Relaxed structures from a DFT study of these cases:
- a Si dangling bond (backed by three O) with added F near the interface of SiO2 on Si(110) (model 2)
- a Si dangling bond (backed by three O) near the interface of SiO2 on Si(110) (model 2)

They can include metastable forms and reference structures, such as a clean host or a free molecule. Learned potentials proposed many of the starting structures, and made any amorphous part.

A periodic cell (FH3O73Si153), relaxed in r2SCAN:
230
Lattice="10.8886 0 0 0 11.5491 0 0.126 0.4346 30.8014" pbc="T T T"
Si 4.126 6.376 0.429
O 0.705 4.458 0.508
O 9.387 5.939 0.468
O 9.511 10.411 0.484
O 5.756 0.245 0.839
O 5.576 7.041 0.756
H 0.55 7.708 0.813
O 7.444 8.912 1.136
Si 2.694 2.069 1.64
Si 1.321 0.111 1.677
Si 8.151 2.265 1.723
Si 8.423 10.106 1.679
Si 6.768 4.101 1.76
Si 8.344 5.875 1.764
Si 6.751 7.567 1.759
Si 1.479 4.079 1.899
Si 2.61 9.704 1.907
Si 6.925 0.319 1.99
Si 1.304 7.796 2.099
Si 2.773 5.981 2.228
Si 4.096 2.089 3.622
Si 0.023 0.17 3.665
Si 9.556 2.116 3.658
Si 5.463 4.03 3.736
Si 4.154 9.785 3.707
Si 9.54 9.789 3.745
Si 5.499 0.189 3.835
Si 0.061 4.004 3.782
Si 9.533 5.879 3.792
Si 5.556 7.879 3.799
Si 10.812 7.829 3.914
Si 4.193 5.977 4.013
Si 1.397 0.175 5.604
Si 2.777 2.087 5.611
Si 8.215 2.094 5.631
Si 2.774 9.796 5.641
Si 1.417 4.004 5.709
Si 6.816 3.984 5.675
Si 8.162 5.911 5.691
Si 1.397 7.872 5.739
Si 6.872 7.886 5.722
Si 8.196 9.826 5.684
Si 6.831 0.19 5.752
Si 2.75 5.944 5.829
Si 0.057 0.175 7.561
Si 4.102 2.086 7.587
Si 9.571 2.091 7.57
Si 0.044 4.012 7.624
Si 5.469 4.001 7.619
Si 9.564 5.933 7.595
Si 5.481 7.874 7.625
Si 10.917 7.873 7.636
Si 4.111 9.797 7.597
Si 9.572 9.81 7.599
Si 5.471 0.174 7.656
Si 4.129 5.94 7.708
Si 1.394 0.172 9.506
Si 2.753 2.096 9.531
Si 8.211 2.092 9.506
Si 6.843 4.008 9.541
Si 8.205 5.934 9.52
Si 1.394 7.866 9.547
Si 6.851 7.869 9.536
Si 2.753 9.795 9.528
Si 8.209 9.799 9.529
Si 6.845 0.171 9.56
Si 1.394 4.019 9.564
Si 2.757 5.941 9.609
Si 10.919 0.174 11.43
Si 9.563 2.103 11.436
Si 5.48 0.174 11.473
Si 4.123 2.096 11.465
Si 5.49 4.016 11.486
Si 10.934 4.016 11.5
Si 4.126 5.934 11.518
Si 9.558 5.937 11.45
Si 5.479 7.866 11.452
Si 10.922 7.862 11.454
Si 4.122 9.794 11.454
Si 9.563 9.791 11.459
Si 1.419 7.842 13.348
Si 1.409 11.718 13.337
Si 6.849 0.192 13.382
Si 2.79 2.077 13.417
Si 8.199 2.119 13.355
Si 1.414 3.996 13.443
Si 6.824 4.032 13.441
Si 8.195 5.953 13.369
Si 6.812 7.873 13.382
Si 2.755 9.79 13.376
Si 8.178 9.799 13.372
Si 2.777 5.919 13.451
Si 10.949 7.875 15.237
Si 10.927 11.719 15.237
Si 9.552 2.096 15.268
Si 9.582 5.92 15.265
Si 5.42 7.885 15.291
Si 9.583 9.777 15.254
Si 4.108 9.859 15.309
Si 5.541 11.694 15.329
Si 4.138 2.077 15.379
Si 5.473 4.01 15.413
Si 10.936 4.002 15.375
Si 4.075 5.935 15.432
Si 8.155 5.832 17.125
Si 6.841 7.781 17.142
Si 1.474 8.078 17.099
Si 1.306 0.332 17.21
Si 8.189 1.98 17.186
Si 6.961 11.556 17.23
Si 2.738 2.18 17.302
Si 8.381 9.585 17.264
Si 2.819 9.979 17.287
Si 6.773 3.913 17.405
Si 1.31 4.074 17.403
Si 2.644 6.035 17.352
O 0.111 0.579 18.349
O 9.515 9.29 18.467
Si 9.829 1.634 18.827
Si 10.912 8.478 18.836
Si 9.42 5.796 19.069
Si 5.515 7.768 19.075
Si 5.601 11.801 19.117
O 10.621 6.924 19.216
Si 4.326 9.809 19.17
Si 4.011 1.973 19.289
Si 10.672 3.772 19.268
Si 3.959 5.997 19.306
Si 5.307 4.034 19.393
O 0.866 9.218 20.027
O 9.204 0.969 20.197
O 6.644 7.59 20.263
O 6.583 0.611 20.401
H 3.527 9.776 20.422
Si 7.99 6.752 20.638
O 7.79 2.996 20.947
O 1.543 11.651 20.885
Si 7.868 1.379 21.018
Si 2.655 1.273 21.183
O 8.998 7.894 21.206
Si 6.713 4.147 21.339
Si 0.998 10.184 21.331
Si 0.699 3.744 21.43
O 1.407 5.198 21.427
Si 2.848 5.924 21.435
O 1.814 2.579 21.627
O 7.488 5.557 21.627
O 10.392 10.12 21.965
O 2.56 7.305 22.205
Si 9.139 9.127 22.232
O 7.768 9.986 22.243
O 3.816 4.999 22.34
O 3.613 0.797 22.415
O 2.075 9.752 22.475
O 7.895 1.01 22.581
O 10.59 3.644 22.739
O 6.022 3.814 22.783
Si 2.807 8.529 23.219
Si 7.36 11.19 23.25
O 4.434 8.603 23.433
O 5.759 11.156 23.447
Si 4.93 4.783 23.489
O 9.309 8.41 23.65
Si 4.424 0.452 23.762
O 5.575 6.216 23.864
Si 10.957 3.43 24.31
F 4.948 1.774 24.428
O 1.686 3.538 24.409
Si 5.346 7.702 24.451
O 8.173 11.065 24.628
O 2.193 8.37 24.727
O 6.806 8.35 24.687
O 4.247 4.14 24.804
O 10.543 1.956 24.853
Si 8.398 8.041 24.918
O 3.48 11.289 24.881
O 2.436 5.91 25.182
O 8.622 6.483 25.201
Si 2.734 4.341 25.331
O 10.273 4.5 25.324
Si 2.811 7.333 25.826
O 4.439 7.571 25.826
O 9.025 8.996 26.07
Si 8.662 10.569 26.083
Si 9.658 5.728 26.173
Si 10.235 1.566 26.402
Si 3.334 11.435 26.501
O 9.904 11.52 26.532
O 10.842 6.72 26.629
O 8.909 2.37 26.828
O 3.133 1.431 26.909
O 2.489 3.919 26.872
O 2.016 10.63 27.019
O 7.387 10.587 27.049
O 6.433 1.466 27.094
O 6.782 3.944 27.207
H 5.655 6.859 27.239
O 4.742 10.944 27.16
O 0.606 2.038 27.325
O 6.599 6.673 27.292
O 2.294 7.366 27.359
O 8.848 5.401 27.54
Si 2.143 2.507 27.587
Si 7.508 2.554 27.602
Si 6.204 11.501 27.589
Si 7.26 5.337 27.88
Si 0.745 7.291 27.911
O 0.417 8.838 28.245
Si 1.322 10.167 28.426
O 7.893 2.48 29.194
O 2.487 2.718 29.162
O 0.386 6.371 29.203
O 0.387 11.223 29.208
O 6.454 11.544 29.174
O 2.572 9.994 29.399
O 6.948 5.154 29.469
O 9.75 4.209 29.824
O 4.008 0.797 29.913
O 5.12 3.122 29.944
O 10.237 1.693 30.22
Si 3.686 2.367 30.221
Si 9.075 2.805 30.278
O 4.497 5.496 30.335
O 3.443 7.859 30.311
Si 5.349 11.526 30.317
Si 5.801 4.527 30.44
Si 10.557 5.496 30.375
O 4.977 9.974 30.479
Si 3.454 9.452 30.605
Si 10.809 11.798 30.652

A periodic cell (FH3O73Si153), relaxed in HSE06:
230
Lattice="10.8886 0 0 0 11.5491 0 0.126 0.4346 30.8014" pbc="T T T"
O 0.72 4.477 0.531
O 9.394 5.934 0.488
Si 4.141 6.389 0.459
O 9.525 10.403 0.512
O 5.794 0.259 0.842
O 5.592 7.041 0.79
H 0.563 7.71 0.845
O 7.461 8.91 1.18
Si 1.323 0.111 1.7
Si 2.691 2.071 1.653
Si 8.159 2.271 1.746
Si 8.439 10.107 1.706
Si 6.776 4.106 1.78
Si 8.354 5.873 1.784
Si 6.764 7.566 1.79
Si 1.488 4.087 1.92
Si 2.61 9.708 1.942
Si 6.942 0.322 2.009
Si 1.314 7.797 2.131
Si 2.784 5.985 2.253
Si 4.099 2.091 3.629
Si 0.029 0.176 3.685
Si 9.563 2.123 3.676
Si 4.161 9.787 3.729
Si 5.503 0.193 3.843
Si 0.069 4.008 3.8
Si 5.469 4.03 3.751
Si 9.54 5.881 3.811
Si 5.561 7.88 3.82
Si 9.553 9.794 3.769
Si 10.817 7.83 3.938
Si 4.203 5.977 4.037
Si 1.405 0.179 5.617
Si 2.784 2.09 5.619
Si 8.22 2.097 5.642
Si 1.425 4.006 5.721
Si 6.821 3.984 5.686
Si 8.165 5.912 5.703
Si 6.879 7.888 5.737
Si 2.779 9.799 5.655
Si 8.2 9.83 5.696
Si 6.835 0.194 5.759
Si 2.755 5.946 5.844
Si 1.405 7.875 5.755
Si 0.061 0.178 7.567
Si 4.107 2.088 7.592
Si 9.576 2.093 7.576
Si 0.047 4.013 7.63
Si 5.472 4.003 7.625
Si 9.569 5.934 7.6
Si 0.031 7.875 7.644
Si 5.483 7.876 7.633
Si 4.116 9.8 7.605
Si 9.578 9.813 7.606
Si 5.474 0.177 7.659
Si 4.134 5.942 7.718
Si 1.397 0.174 9.507
Si 2.755 2.098 9.531
Si 8.213 2.094 9.506
Si 6.847 4.01 9.541
Si 8.207 5.936 9.52
Si 1.397 7.868 9.55
Si 6.855 7.871 9.537
Si 2.755 9.797 9.529
Si 8.211 9.801 9.529
Si 6.849 0.173 9.558
Si 1.397 4.02 9.565
Si 2.758 5.943 9.611
Si 10.918 0.176 11.425
Si 9.565 2.106 11.431
Si 9.56 5.938 11.445
Si 5.48 7.867 11.447
Si 10.922 7.863 11.45
Si 4.125 9.795 11.449
Si 5.48 0.175 11.465
Si 4.125 2.098 11.461
Si 0.047 4.018 11.496
Si 5.491 4.018 11.481
Si 4.129 5.935 11.515
Si 9.565 9.793 11.454
Si 8.197 2.122 13.343
Si 1.421 7.842 13.338
Si 1.41 11.72 13.327
Si 6.851 0.195 13.37
Si 2.789 2.078 13.408
Si 1.415 3.997 13.434
Si 6.824 4.034 13.431
Si 2.777 5.919 13.442
Si 8.195 5.954 13.359
Si 6.813 7.874 13.372
Si 2.753 9.791 13.364
Si 8.175 9.8 13.359
Si 9.551 2.098 15.25
Si 10.948 7.875 15.223
Si 9.584 9.778 15.233
Si 10.924 11.722 15.22
Si 9.583 5.919 15.25
Si 5.415 7.887 15.273
Si 4.106 9.861 15.29
Si 5.537 11.696 15.309
Si 4.136 2.079 15.365
Si 5.469 4.011 15.397
Si 10.937 4.001 15.362
Si 4.074 5.936 15.419
Si 8.147 5.826 17.1
Si 6.841 7.779 17.116
Si 1.473 8.082 17.081
Si 1.302 0.342 17.188
Si 8.185 1.981 17.16
Si 8.378 9.584 17.235
Si 6.959 11.555 17.201
Si 2.738 2.184 17.287
Si 2.64 6.037 17.332
Si 2.815 9.986 17.262
Si 6.765 3.908 17.385
Si 1.307 4.076 17.389
O 0.114 0.604 18.325
O 9.514 9.297 18.434
Si 9.824 1.648 18.801
Si 10.903 8.484 18.811
Si 9.408 5.802 19.042
Si 5.513 7.765 19.042
Si 4.324 9.807 19.135
Si 5.598 11.797 19.086
O 10.603 6.932 19.179
Si 4.003 1.963 19.278
Si 10.663 3.784 19.251
Si 3.963 5.994 19.277
Si 5.298 4.025 19.369
O 0.853 9.217 20.007
O 9.2 0.981 20.168
O 6.636 7.588 20.232
O 6.587 0.598 20.363
H 3.528 9.774 20.386
Si 7.976 6.749 20.611
O 7.771 2.986 20.921
O 1.543 11.628 20.888
Si 7.861 1.373 20.987
Si 2.641 1.26 21.181
O 8.98 7.886 21.189
Si 6.701 4.14 21.313
Si 0.993 10.163 21.323
Si 0.693 3.744 21.415
O 1.431 5.18 21.385
Si 2.861 5.917 21.407
O 1.784 2.56 21.603
O 7.473 5.55 21.587
O 10.392 10.091 21.962
O 2.559 7.284 22.191
Si 9.13 9.111 22.222
O 7.768 9.979 22.236
O 3.84 5.003 22.306
O 3.59 0.805 22.426
O 7.885 0.998 22.547
O 2.071 9.72 22.46
O 10.595 3.674 22.731
O 6.026 3.815 22.764
Si 2.801 8.502 23.21
Si 7.347 11.188 23.226
O 4.424 8.578 23.43
O 5.745 11.153 23.407
Si 4.932 4.777 23.469
O 9.288 8.383 23.633
Si 4.418 0.446 23.756
O 5.57 6.204 23.871
Si 10.946 3.459 24.304
F 4.963 1.756 24.422
O 1.672 3.55 24.408
Si 5.337 7.688 24.452
O 8.14 11.077 24.614
O 2.188 8.345 24.716
O 6.793 8.341 24.687
O 10.524 1.99 24.846
O 4.236 4.122 24.768
Si 8.385 8.045 24.913
O 3.49 11.284 24.888
O 2.446 5.897 25.194
O 8.61 6.496 25.225
Si 2.738 4.33 25.324
O 10.265 4.528 25.318
Si 2.808 7.324 25.827
O 4.433 7.565 25.827
O 9.021 9.018 26.039
Si 8.658 10.588 26.059
Si 9.649 5.74 26.187
Si 10.236 1.581 26.391
Si 3.347 11.423 26.508
O 9.905 11.536 26.492
O 10.83 6.727 26.654
O 8.917 2.374 26.848
O 3.137 1.413 26.916
O 2.512 3.897 26.861
O 2.041 10.614 27.047
O 6.446 1.469 27.126
O 7.407 10.604 27.052
O 6.787 3.939 27.234
O 4.761 10.944 27.156
O 0.617 2.037 27.308
O 6.587 6.667 27.326
H 5.646 6.846 27.26
O 2.288 7.358 27.357
Si 2.153 2.496 27.584
Si 7.522 2.555 27.626
O 8.842 5.4 27.551
Si 6.216 11.5 27.599
Si 7.258 5.334 27.902
Si 0.747 7.289 27.927
O 0.438 8.835 28.273
Si 1.339 10.164 28.453
O 7.912 2.482 29.215
O 2.499 2.709 29.157
O 0.389 6.37 29.219
O 0.395 11.216 29.229
O 6.453 11.52 29.183
O 2.579 10.002 29.437
O 6.953 5.149 29.489
O 4.027 0.808 29.939
O 9.771 4.203 29.855
O 5.112 3.14 29.976
Si 3.687 2.373 30.233
O 10.239 1.683 30.252
Si 9.088 2.803 30.302
O 3.459 7.874 30.348
Si 5.363 11.532 30.337
O 4.51 5.513 30.363
Si 10.568 5.498 30.397
Si 5.805 4.538 30.464
O 4.979 9.99 30.529
Si 3.461 9.464 30.643
Si 10.815 11.789 30.673

A periodic cell (FH4O73Si153, charge -1), relaxed in r2SCAN:
231
Lattice="10.8886 0 0 0 11.5491 0 0.126 0.4346 30.8014" pbc="T T T"
Si 4.106 6.407 0.441
O 0.678 4.501 0.506
O 9.386 5.994 0.477
O 9.505 10.445 0.496
O 5.77 0.27 0.848
O 5.558 7.064 0.772
H 0.533 7.737 0.83
O 7.428 8.946 1.149
Si 2.684 2.096 1.635
Si 1.317 0.133 1.688
Si 8.418 10.134 1.684
Si 8.147 2.302 1.783
Si 6.764 4.136 1.803
Si 8.343 5.91 1.761
Si 6.742 7.593 1.76
Si 1.458 4.107 1.88
Si 2.594 9.725 1.918
Si 6.927 0.347 2.006
Si 1.288 7.822 2.114
Si 2.753 6.006 2.238
Si 4.086 2.111 3.62
Si 0.02 0.189 3.675
Si 9.555 2.136 3.693
Si 4.146 9.8 3.71
Si 5.487 0.207 3.838
Si 0.057 4.027 3.782
Si 5.454 4.051 3.761
Si 9.524 5.901 3.795
Si 5.548 7.895 3.803
Si 9.536 9.808 3.751
Si 10.802 7.848 3.93
Si 4.181 5.996 4.02
Si 1.395 0.187 5.609
Si 2.773 2.101 5.611
Si 2.771 9.808 5.645
Si 8.209 2.107 5.651
Si 1.413 4.019 5.706
Si 6.81 3.997 5.691
Si 8.157 5.923 5.695
Si 1.393 7.887 5.747
Si 6.867 7.897 5.723
Si 8.189 9.839 5.685
Si 6.822 0.202 5.755
Si 2.744 5.959 5.836
Si 0.055 0.181 7.563
Si 4.099 2.093 7.585
Si 9.569 2.097 7.58
Si 0.042 4.019 7.62
Si 5.466 4.008 7.63
Si 9.561 5.94 7.595
Si 5.479 7.881 7.626
Si 10.913 7.881 7.641
Si 4.109 9.803 7.599
Si 9.569 9.817 7.598
Si 5.467 0.181 7.657
Si 4.127 5.948 7.711
Si 1.394 0.172 9.504
Si 2.753 2.096 9.527
Si 8.211 2.092 9.512
Si 6.844 4.009 9.546
Si 8.205 5.935 9.521
Si 1.393 7.867 9.549
Si 6.852 7.87 9.533
Si 2.753 9.795 9.528
Si 8.209 9.8 9.527
Si 6.844 0.17 9.557
Si 1.394 4.019 9.556
Si 2.756 5.942 9.608
Si 10.92 0.168 11.425
Si 9.565 2.097 11.436
Si 9.559 5.931 11.449
Si 5.482 7.86 11.447
Si 5.482 0.167 11.469
Si 4.126 2.09 11.458
Si 0.047 4.01 11.487
Si 5.493 4.011 11.488
Si 4.129 5.928 11.514
Si 10.923 7.855 11.455
Si 4.124 9.786 11.45
Si 9.565 9.785 11.453
Si 1.422 7.827 13.347
Si 1.415 11.706 13.326
Si 2.794 2.065 13.406
Si 8.203 2.107 13.354
Si 1.419 3.984 13.422
Si 6.828 4.021 13.441
Si 2.781 5.906 13.444
Si 8.2 5.941 13.37
Si 6.817 7.861 13.374
Si 2.757 9.775 13.37
Si 8.182 9.786 13.364
Si 6.854 11.728 13.375
Si 0.067 7.855 15.239
Si 9.592 9.758 15.24
Si 10.935 11.699 15.222
Si 9.561 2.077 15.261
Si 10.947 3.984 15.348
Si 9.587 5.9 15.268
Si 5.424 7.866 15.279
Si 4.111 9.838 15.299
Si 5.542 11.673 15.317
Si 4.145 2.057 15.364
Si 5.478 3.992 15.411
Si 4.079 5.918 15.423
Si 8.162 5.804 17.132
Si 6.852 7.756 17.121
Si 1.474 8.059 17.106
Si 1.318 0.304 17.19
Si 8.19 1.95 17.171
Si 8.38 9.562 17.238
Si 6.965 11.527 17.21
Si 2.753 2.148 17.284
Si 2.658 6.02 17.346
Si 2.83 9.952 17.28
Si 6.776 3.883 17.404
Si 1.333 4.049 17.358
O 0.118 0.545 18.32
O 9.5 9.268 18.448
Si 9.837 1.603 18.8
Si 10.897 8.468 18.838
Si 9.43 5.765 19.079
Si 5.546 7.741 19.06
Si 5.622 11.76 19.107
Si 10.699 3.738 19.19
O 10.613 6.913 19.209
Si 4.34 9.775 19.161
Si 4.017 1.913 19.272
Si 3.995 5.976 19.285
Si 5.303 3.985 19.385
O 0.82 9.235 20.022
O 9.225 0.941 20.173
O 6.686 7.569 20.234
O 6.612 0.551 20.386
H 3.526 9.747 20.402
Si 8.001 6.705 20.664
O 7.778 2.939 20.941
O 1.48 11.64 20.918
Si 7.892 1.324 21.016
Si 2.668 1.201 21.176
Si 0.769 3.702 21.309
Si 6.701 4.087 21.335
O 1.462 5.162 21.271
O 9.006 7.813 21.282
Si 2.873 5.919 21.397
Si 0.957 10.157 21.361
O 1.904 2.569 21.556
O 7.448 5.508 21.614
O 10.389 10.007 22.062
O 2.501 7.274 22.17
O 3.843 4.997 22.297
O 7.77 9.902 22.307
O 3.654 0.703 22.368
Si 9.129 9.016 22.357
O 2.093 9.731 22.432
O 10.607 3.619 22.541
O 7.951 0.937 22.566
O 6.009 3.762 22.777
Si 2.778 8.494 23.192
Si 7.415 11.143 23.295
O 4.403 8.543 23.37
Si 4.917 4.741 23.48
O 5.824 11.217 23.562
Si 4.455 0.528 23.783
O 9.262 8.269 23.763
O 5.507 6.165 23.929
Si 10.926 3.789 24.137
H 4.83 1.83 24.304
O 1.672 3.655 24.274
Si 5.286 7.682 24.456
O 6.751 8.306 24.627
O 8.326 11.003 24.612
O 4.224 3.999 24.735
O 10.389 5.151 24.739
O 2.13 8.372 24.683
O 3.496 11.333 24.889
O 10.362 2.503 24.974
Si 8.285 7.859 24.995
O 2.569 5.939 25.141
Si 2.727 4.355 25.26
O 8.401 6.326 25.368
Si 2.777 7.38 25.813
O 4.379 7.699 25.814
Si 8.599 10.433 26.092
O 8.779 8.848 26.177
Si 9.678 5.677 26.264
Si 3.305 11.48 26.501
Si 10.209 2.673 26.583
O 10.828 6.811 26.591
F 9.936 11.072 26.625
O 2.497 3.961 26.808
O 3.113 1.477 26.902
O 8.837 1.939 27.023
O 10.066 4.215 26.964
O 1.997 10.666 27.024
O 7.312 10.769 26.954
O 4.698 11.01 27.204
O 6.271 1.632 27.287
O 7.116 4.044 27.273
O 2.264 7.409 27.346
O 0.626 2.133 27.397
O 6.236 6.595 27.417
Si 2.165 2.583 27.586
H 5.296 6.569 27.595
Si 6.145 11.604 27.614
Si 7.522 2.563 27.737
O 8.76 6.054 27.754
Si 0.7 7.335 27.886
Si 7.291 5.515 27.985
O 0.403 8.882 28.279
Si 1.3 10.211 28.426
O 2.558 2.804 29.152
O 0.408 6.413 29.207
O 0.38 11.278 29.223
O 6.463 11.5 29.192
O 7.856 2.495 29.345
O 2.554 10.044 29.411
O 6.94 5.202 29.566
O 4.027 0.827 29.923
O 9.71 4.253 29.863
O 5.149 3.144 30.003
Si 3.711 2.398 30.226
O 10.257 1.756 30.303
Si 10.537 5.551 30.348
O 3.429 7.887 30.317
Si 5.357 11.538 30.331
Si 9.076 2.85 30.357
O 4.467 5.501 30.386
Si 5.797 4.56 30.494
O 4.954 9.999 30.533
Si 3.428 9.482 30.606
Si 10.805 11.835 30.664

A periodic cell (FH4O73Si153, charge -1), relaxed in r2SCAN:
231
Lattice="10.8886 0 0 0 11.5491 0 0.126 0.4346 30.8014" pbc="T T T"
Si 4.159 6.363 0.445
O 0.757 4.503 0.504
O 9.419 5.944 0.487
O 9.561 10.404 0.482
O 5.779 0.223 0.83
O 5.608 7.028 0.777
H 0.585 7.709 0.82
O 7.485 8.901 1.138
Si 2.724 2.066 1.634
Si 1.357 0.105 1.679
Si 8.182 2.26 1.731
Si 8.46 10.106 1.662
Si 6.803 4.096 1.784
Si 8.374 5.872 1.775
Si 6.785 7.564 1.766
Si 1.511 4.083 1.892
Si 2.654 9.703 1.908
Si 6.951 0.311 1.969
Si 1.339 7.801 2.105
Si 2.8 5.982 2.243
Si 4.118 2.089 3.62
Si 0.053 0.169 3.665
Si 9.58 2.111 3.663
Si 5.487 4.03 3.748
Si 4.18 9.787 3.715
Si 9.564 9.793 3.741
Si 5.528 0.19 3.824
Si 0.085 4.002 3.776
Si 9.561 5.882 3.8
Si 5.583 7.883 3.804
Si 10.837 7.834 3.914
Si 4.222 5.98 4.024
Si 1.417 0.177 5.607
Si 2.798 2.089 5.61
Si 8.236 2.095 5.634
Si 2.795 9.799 5.645
Si 6.849 0.193 5.749
Si 1.436 4.006 5.705
Si 6.837 3.985 5.683
Si 8.183 5.913 5.694
Si 1.416 7.876 5.742
Si 6.893 7.889 5.727
Si 8.217 9.83 5.68
Si 2.769 5.947 5.832
Si 0.072 0.18 7.562
Si 4.115 2.09 7.588
Si 9.585 2.095 7.574
Si 0.059 4.016 7.621
Si 5.483 4.006 7.622
Si 9.578 5.937 7.598
Si 0.042 7.879 7.635
Si 5.495 7.878 7.627
Si 4.125 9.801 7.602
Si 9.585 9.815 7.598
Si 5.486 0.179 7.652
Si 4.141 5.944 7.712
Si 1.402 0.178 9.508
Si 2.762 2.102 9.531
Si 8.22 2.098 9.507
Si 6.851 4.014 9.544
Si 8.214 5.94 9.521
Si 1.402 7.873 9.549
Si 6.859 7.875 9.539
Si 2.762 9.801 9.529
Si 8.217 9.805 9.526
Si 6.852 0.177 9.559
Si 1.401 4.024 9.565
Si 2.764 5.947 9.609
Si 10.921 0.182 11.428
Si 9.565 2.111 11.439
Si 5.482 0.182 11.471
Si 4.124 2.104 11.468
Si 0.048 4.024 11.499
Si 5.492 4.024 11.486
Si 4.128 5.942 11.52
Si 9.56 5.945 11.452
Si 5.482 7.873 11.454
Si 10.924 7.87 11.452
Si 4.124 9.801 11.457
Si 9.565 9.799 11.457
Si 1.415 7.851 13.349
Si 1.405 11.728 13.337
Si 6.844 0.202 13.383
Si 2.786 2.087 13.418
Si 8.196 2.128 13.355
Si 1.408 4.006 13.446
Si 6.822 4.042 13.441
Si 2.773 5.928 13.45
Si 8.193 5.963 13.369
Si 6.808 7.883 13.386
Si 2.751 9.8 13.376
Si 8.173 9.809 13.368
Si 10.941 7.887 15.237
Si 9.573 9.788 15.249
Si 10.92 11.73 15.234
Si 9.542 2.104 15.27
Si 9.573 5.932 15.268
Si 5.407 7.901 15.292
Si 4.095 9.873 15.311
Si 5.529 11.707 15.328
Si 4.127 2.092 15.382
Si 5.465 4.022 15.409
Si 10.925 4.01 15.377
Si 4.065 5.946 15.431
Si 8.129 5.853 17.116
Si 6.819 7.801 17.149
Si 1.46 8.089 17.1
Si 1.301 0.351 17.205
Si 8.175 1.991 17.185
Si 6.941 11.572 17.231
Si 2.734 2.196 17.312
Si 2.621 6.04 17.342
Si 8.364 9.604 17.256
Si 2.807 9.992 17.292
Si 6.759 3.924 17.401
Si 1.284 4.084 17.412
O 0.104 0.614 18.331
O 9.511 9.322 18.443
Si 9.816 1.655 18.828
Si 10.894 8.498 18.836
Si 9.372 5.835 19.067
Si 5.468 7.771 19.072
Si 5.596 11.815 19.133
O 10.588 6.946 19.205
Si 4.311 9.827 19.177
Si 3.99 1.978 19.313
Si 10.613 3.811 19.265
Si 3.928 5.991 19.292
Si 5.296 4.041 19.387
O 0.871 9.232 20.004
O 9.217 0.976 20.197
O 6.557 7.556 20.282
O 6.61 0.616 20.386
H 3.507 9.799 20.423
Si 7.949 6.791 20.648
O 7.798 2.996 20.928
O 1.486 11.654 20.872
Si 7.887 1.375 21.038
O 8.911 7.994 21.137
Si 2.569 1.296 21.188
Si 6.728 4.151 21.319
Si 0.972 10.178 21.335
Si 0.616 3.794 21.433
O 1.347 5.238 21.411
Si 2.812 5.914 21.421
O 1.713 2.614 21.543
O 7.496 5.561 21.624
O 10.379 10.066 21.954
O 2.579 7.297 22.194
O 3.763 4.929 22.285
Si 9.121 9.112 22.307
O 2.074 9.745 22.449
O 7.783 9.999 22.424
O 3.455 0.891 22.467
O 7.931 1.015 22.592
O 6.005 3.793 22.739
O 10.55 3.685 22.765
Si 2.801 8.531 23.21
O 5.657 11.282 23.186
Si 7.272 11.257 23.317
Si 4.887 4.74 23.433
O 4.421 8.61 23.42
O 9.264 8.16 23.581
Si 4.406 0.585 23.749
O 5.48 6.184 23.813
H 4.887 1.824 24.341
Si 10.938 3.446 24.336
O 1.674 3.525 24.397
Si 5.318 7.678 24.417
O 6.781 8.275 24.627
F 9.907 10.581 24.583
O 4.241 4.024 24.729
O 2.182 8.339 24.709
O 10.519 1.992 24.891
Si 8.365 7.965 24.909
O 7.654 11.247 24.856
O 3.562 11.328 24.902
O 2.487 5.875 25.148
Si 2.749 4.302 25.304
O 8.537 6.402 25.252
O 10.31 4.54 25.354
Si 2.812 7.308 25.804
O 4.436 7.548 25.809
Si 8.825 10.597 25.882
O 8.935 8.933 26.03
Si 9.635 5.731 26.208
Si 10.265 1.611 26.461
Si 3.485 11.436 26.525
O 10.81 6.751 26.633
O 9.877 11.632 26.699
O 9.016 2.54 26.915
O 2.573 3.905 26.855
O 3.258 1.426 26.97
O 2.157 10.632 27.049
O 6.57 1.44 27.088
O 4.91 10.932 27.133
H 5.632 6.822 27.193
O 7.666 10.57 27.151
O 0.697 2.064 27.325
O 6.786 3.939 27.272
O 2.288 7.332 27.334
O 6.566 6.668 27.365
Si 2.229 2.501 27.59
Si 7.575 2.563 27.627
O 8.855 5.42 27.602
Si 6.424 11.436 27.551
Si 7.263 5.342 27.921
Si 0.741 7.318 27.892
O 0.464 8.874 28.222
Si 1.387 10.189 28.413
O 7.922 2.483 29.24
O 2.554 2.746 29.171
O 0.392 6.41 29.204
O 0.467 11.253 29.211
O 6.524 11.546 29.171
O 2.592 9.975 29.437
O 6.987 5.16 29.524
O 4.045 0.784 29.911
O 9.798 4.214 29.851
O 5.177 3.103 29.984
Si 3.737 2.353 30.221
O 10.285 1.703 30.255
Si 9.117 2.81 30.29
O 3.486 7.846 30.325
Si 5.403 11.517 30.276
O 4.522 5.466 30.377
Si 10.59 5.518 30.373
Si 5.84 4.514 30.471
O 5.025 9.964 30.467
Si 3.509 9.442 30.607
Si 10.855 11.798 30.644
